{"formula": "GdSc3(BO3)4", "sg": "R32", "xc": "r2SCAN meta-GGA", "magnetic moment at the Gd site [μB]": 6.90}
{"formula": "FeUCl6", "sg": "C2/m, monoclinic", "xc": "r2SCAN+U+rVV10", "in-plane effective electron mass m*e,∥ [m_e]": 16, "density-of-states mass of conduction electrons [m_e]": 6.7, "effective conduction band density of states (300 K) [cm^-3]": 4.3e+20, "separation between the lowest conduction band and the next one of the same spin [eV]": 0.32, "separation between the spin-up and spin-down conduction band minima [eV]": 0.91, "hole effective mass [m_e]": 23}
{"formula": "LaPdPtZn2", "sg": "Imm2, orthorhombic", "xc": "r2SCAN meta-GGA", "hyperbolic window width [eV]": 0.00, "average interband ε₂ between 800 and 2500 nm": 50}
{"formula": "AgTa3O8", "sg": "P21/c, monoclinic", "xc": "r2SCAN meta-GGA", "electron occupation of the 4d subshell per silver atom": 9.9, "DOS-weighted average of E − E_VBM over occupied Ag 4d states [eV]": -1.17, "electron occupation of the 5d subshell per tantalum atom": 2.3, "DOS-weighted average of E − E_VBM over occupied Ta 5d states [eV]": -4.91, "electron occupation of the 2p subshell per oxygen atom": 4.9, "DOS-weighted average of E − E_VBM over occupied O 2p states [eV]": -3.69}